First-principles data

compound  space group  method  electronic DOS in a window of about ±0.4 eV centered on the Fermi energy [states/eV per atom]
V3Mo5N8  P-6m2  vdW-DF-cx  0.437